Computed values

Pt2NiCuAl6 (space group P3m1), neutral native platinum interstitial (Pt_i), 30 atoms/cell by HSE03 -> density of states within about 0.4 eV of the Fermi level 0.182 states/eV per atom
BaSrPdAl (space group R3m) by r2SCAN -> lattice constant a 4.436 Å, lattice constant c 26.01 Å
Zr3Ti3Sn2 (space group Pm) by PET-OMAD-S (machine-learned potential) -> shear modulus (Hill average) 45.60 GPa, Young's modulus (Hill average) 119.7 GPa, highest zone-centre vibration of the computed cell 227.5 cm⁻¹, energy of mixing from Ti3Sn and Zr3Sn in the Pmmn structure 33.24 meV/atom, Poisson's ratio (Hill average) 0.313, longitudinal speed of sound in a polycrystal 4.913 km/s
A15 V3Au, tantalum atom occupying a gold lattice site (Ta_Au), 1 out of 8 by r2SCAN -> substitution energy -0.05 eV